With r2SCAN+rVV10, we obtain for Be/Sn co-substituted wurtzite GaN with cation-site fractions of 4.17% Be and 4.17% Sn (fully relaxed, single Ga44Be2Sn2N48 SQS) (remark: this method missed its lab check) a high-frequency dielectric constant perpendicular to the c axis of 5.45 and an electronic contribution-only relative permittivity ε_∞,33, 3 ∥ c of 5.63.
Calculations on interstitial hydrogen close to the interface of SiO2 with the (1-100) face of 4H-SiC (0.1 Å into the 4H-SiC from interface 1, bonded to 1 O at charge +1, bonded to 1 O at charge -1) with HISS (remark: one site in one model; the H stays a proton, with its electrons on the stack's own atoms; its depth differs with its charge; the same calculation in HSE06 missed its lab check) yield a U_eff (q = 0) of 0.54 eV.
With r2SCAN, we obtain for a Ni_i center in ferroelectric orthorhombic ZrO2 a Bader charge on Ni for defect charge state q = +4 of 1.45 e, a Bader charge on Ni for defect charge state q = +3 of 1.30 e, a Bader charge on Ni for defect charge state q = +2 of 1.15 e, a Bader charge on Ni for defect charge state q = +1 of 0.72 e, a Bader charge on Ni for defect charge state q = 0 of 0.34 e and a Bader charge on Ni for defect charge state q = -2 of -0.23 e.
With r2SCAN-D4/SMD//B3LYP-D4 with no outer waters, we obtain for the aqueous conversion of [Mn(C2H7NO)(H2O)4]²⁺ (octahedral, sextet, ligand bound by 1 alcohol OH and 1 amine N, protonated at coordinated alcohol O) to [Mn(C2H7NO)(H2O)3]²⁺ (trigonal bipyramidal, sextet, ligand bound by 1 alcohol OH and 1 amine N, protonated at coordinated alcohol O) (balanced by liquid water; ligand, in any protonation state: ethanolamine) (remark: not checked against measurements) a standard free energy change ΔG° at 25 °C of 15.9 kJ mol⁻¹.
Calculations on the reaction CH3* + H* → CH4(g) (recombinative desorption) at two neighbouring rebonded atoms at a step's foot (Ge-CH3 and Ge-H) on otherwise H-terminated Si(001)-(2×1) with rebonded SB steps (4.73 nm² surface cell) with RPBE//r2SCAN+rVV10 (remark: r2SCAN+rVV10 missed its lab check on barriers; a state with two lone dangling bonds may have a lower, spin-polarized form) yield a barrier height of 2.27 eV and a reverse barrier from the adsorbed products of 1.33 eV.
Calculations on the aqueous conversion of [Cu(CHN4)(H2O)2] (T-shaped, singlet, ligand bound by 1 ring N) to [Cu(CHN4)(H2O)] (linear, singlet, ligand bound by 1 ring N) (balanced by liquid water; ligand, in any protonation state: tetrazolate) with r2SCAN-D4/SMD//B3LYP-D4 with no outer waters (remark: not checked against measurements; a structure keeps a stray imaginary mode) yield a standard free energy change ΔG° at 25 °C of -1.8 kJ mol⁻¹.
Calculations on the etch step *HfF4 + *O + HF(g) + H2O(g) → *HfF4-F + *O-H + H2O(g) (HF splitting its H-F bond over HfF4 and O, with H2O as the proton's relay) on amorphous HfO2 with 6.7 F per nm² (at a site where one Hf atom starts bonded to O at 1.96, O at 2.03, O at 2.03, F at 2.16, F at 2.18, F at 2.25, F at 2.43 Å, 1.19 nm² cell) with ωB97M-V//r2SCAN+rVV10 (remark: not checked against measurements; one patch of a glass that a learned potential made; one site of one small amorphous model; other bonds change too; the product isn't quite the equation's; the surface is metastable, as it has a lower form) yield an E_rxn, isolated reactants to isolated products of -1.35 eV, a ΔE_rxn (separated reactants → adsorbed products, before desorption) of -1.88 eV and an E_des of the gaseous product of 0.53 eV.
Calculations on the band of the bend of OH bonded to Al (one mode per cell) at the reacting site before the step O-H* + SiMe3(NMe2) → O-SiMe3* + HNMe2 on amorphous Al2O3 with 7.2 OH per nm² (1.1 nm² cell) with r2SCAN+rVV10 (remark: one small patch, and a learned potential made the glass) yield a relative weight of the specified vibration in the band of 73 %.
With ωB97M-V/SMD//B3LYP-D4 with no outer waters, we obtain for aqueous [AgI3]²⁻ (trigonal planar, singlet) an Ag-I bond order (Wiberg) of 0.26.
Calculations on the gas-phase reaction ReO3Et → ReO3H + C2H4 with PBE0-D3(BJ) (remark: not checked against measurements) yield an enthalpy of reaction at 298 K of 156.6 kJ mol⁻¹ and a molar reaction entropy Δ_rS_m at 298 K and 1 bar of 146 J/(mol K).
Calculations on the band of the antisymmetric C-H stretch of CH3 bonded to Si (6 modes per cell) at the reacting site after the step SiMe3Cl → SiMe3* + Cl* on bare Si(100), with buckled dimers (p(2×2)) (1.2 nm² cell) with PBEsol (remark: not checked against measurements; the product may have lower forms; rough, from few k-points) yield an infrared intensity per cell, sum of the two in-plane polarizations of 14 km/mol.
With r2SCAN+rVV10, we obtain for the removal of one surface atom as H2O(g) on rearranged, fluorinated (110) surface of rutile TiO2 with terminal and bridging fluorine, after adsorbing 3.5 molecules of HF per square nanometer (1.15 nm² surface cell) (remark: not checked against measurements; a rebuilt layer, which a real surface needn't reach; an upper bound; sensitive to the slab's thickness) a minimum removal energy over the sites sampled, any ligands coming from the surface of 1.31 eV.